| formula | symmetry | theory | result |
|---|---|---|---|
| monoclinic GeSi<sub>5</sub> | C2, #5 | r2SCAN+rVV10 | net moment 0.00 μB per atom |
| orthorhombic Mn<sub>2</sub>FeGa<sub>2</sub>Al | Pmm2, #25 | r²SCAN | density 6.75 g/cm³; energy above competing phases 9 meV/atom; cohesive energy 3.63 eV/atom; states at Fermi level 0.28 per eV per atom |
| triclinic Cs<sub>3</sub>SeS<sub>4</sub> | P-1, #2 | r2SCAN+rVV10 | mean surface energy of the equilibrium shape 0.20 J/m²; share of the equilibrium shape on its main form of face 30 %; flatness of the equilibrium shape 1.21; elongation of the equilibrium shape 1.09; sphericity of the equilibrium shape 0.88; formation energy of a 5 nm particle -0.863 eV per atom |
| orthorhombic CoNiSi<sub>2</sub> | Pmn2<sub>1</sub>, #31 | r²SCAN | volume 11.7 Å³ per atom |
| rhombohedral ordered Sn<sub>0.5</sub>Ge<sub>8.5</sub>As | R3m, #160 | r2SCAN+rVV10 | calculated least direct gap 0.25 eV; calculated band gap with spin-orbit coupling 0.10 eV |
| cubic Ce<sub>2</sub>Lu<sub>2</sub>O<sub>7</sub> | Fd-3m, #227 | r²SCAN | volume 13.8 Å³ per atom |
| Ba3SrCu2Sc2O6Te2 | P4mm | HSE | calculated band gap 2.22 eV |
| trigonal Mg<sub>4</sub>V<sub>2</sub>O<sub>9</sub> | P-3c1, #165 | DD-r2SCANH | excess of the least direct gap over the band gap by DD-r2SCANH 0.05 eV |